Computed values

Task: estimate the DFT-PBEsol result for monoclinic ordered Co2Hf0.5Zr0.5Si2 (C2/m).
Answer: volume per atom 13.1 A^3/atom

Task: estimate the PBE+rVV10L+U result for AgCuCr2O4 (C2/m) (+4.5% shear strain between [100] and [010]).
Answer: net magnetization 0.75 μ_B/atom

Task: estimate the DFT-PBE result for hexagonal KCoNiIn9 (P-6m2) (-2.4% equibiaxial strain in (10-10)) (remark: doubtful: the k-mesh, or the interpolation on it, may be too coarse).
Answer: electronic density of states near the Fermi level (within about 0.4 eV) 0.325 states/eV per atom

Task: estimate the DFT-PBEsol result for NbN (I41md) (remark: doubtful: the gap is so narrow that the bands may be inverted).
Answer: electron effective mass m* 0.46 mₑ

Q: What does DFT-PBE give for tetragonal ordered Sn0.2Si0.8C (I-4m2) (+0.75% equibiaxial strain in (001)) (remark: doubtful)?
A: The static dielectric constant ε_0 is 11.3.

Task: estimate the PBE+U result for CsMnPtF5 (Imma).
Answer: volume per atom 18.3 A^3/atom

Task: estimate the DFT-r2SCAN result for an isolated sheet of P2Te2S.
Answer: E_vac − E_CBM 3.81 eV

In the lab, GeS (orthorhombic, Pnma) shows a formation enthalpy of -69 kJ/mol.
Q: What does PET-OMAD-S (machine-learned potential) give for rock-salt GeS (Fm-3m) (remark: doubtful: it includes the strain energy of another functional's geometry)?
A: The formation energy from the elements is -0.27 eV atom⁻¹.

Q: What does DFT-PBEsol give for trigonal HfW2N3 (P-3m1)?
A: The theoretical density is 15.60 g/cm³, the mean nearest-neighbour distance is 2.160 Å, the a-axis lattice constant is 3.067 Å, the length of lattice vector c is 7.683 Å and the average W-site bond length (6 nearest neighbors) is 2.179 Å.

Task: estimate the DFT-PBEsol result for monoclinic Sn3CO8 (C2).
Answer: theoretical density 5.547 g/cm³, mean nearest-neighbour distance 1.763 Å, a-axis lattice constant 5.904 Å, lattice parameter b 5.713 Å, length of lattice vector c 8.811 Å and interaxial angle β in the conventional cell 91.69 degrees

Task: estimate the HSE06@PBE result for monoclinic ordered Sn0.5Ge0.5Se0.25Te0.75 (Cm) (uniaxial [001] strain of +1.5%).
Answer: theoretical band gap 0.38 eV

Q: What does DFT (LDA) give for tetragonal K3TaNb2O9 (P4mm)?
A: The orientationally averaged effective hole mass (harmonic average) is 1.642 mₑ.

Q: What does DFT-PBE give for monoclinic ordered Al0.625In0.125Ga0.25Sb0.25As0.75 (Pm) (uniaxial [010] strain of +1%)?
A: The orientationally averaged effective hole mass (harmonic average) is 0.300 mₑ.

Task: estimate the SCAN result for Te2Se7 (P1) (at 2 GPa).
Answer: theoretical E_g (direct) 0.181 eV

Task: estimate the DFT-PBE result for orthorhombic ScIrPd (Imma).
Answer: theoretical band gap 0.00 eV

Task: estimate the DFT-PBEsol result for PbHg3SeTe3 (P4/mmm).
Answer: formation energy from the elements -0.11 eV atom⁻¹